We ran DSH on hexagonal ZnHgMgSe3 (P6_3mc, No. 186) (at a pressure of 6 GPa) and found that its calculated direct band gap is 1.744 eV.

We ran RS-DDH on tetragonal TcRb3O4 (I-42m, No. 121) ([100] axis strained uniaxially by -1%) and found that its calculated direct band gap is 3.728 eV.

We ran rev-vdW-DF2 on trigonal SnHf4S7Se3 (P3m1, No. 156) and found that its calculated direct band gap is 1.145 eV.

We ran HSE06 on rhombohedral GeSnSTe (R3m, No. 160) ([11-20], [0001] shear strain component = +5.4%) and found that its calculated direct band gap is 0.506 eV, its total energy per atom referenced to zero strain is 6.673 meV/atom and its shear component of the stress tensor is 1.648 GPa.

We ran LDA on orthorhombic SnBa3Te4 (Pmm2, No. 25) and found that its calculated direct band gap is 1.158 eV.

When OI-hafnium oxide ([100] axis strained uniaxially by -1%) is calculated with HSE06, the calculated direct band gap is 6.178 eV. In experiments on unstrained HfO2 (phase not stated), the smallest direct gap is 5.9 eV.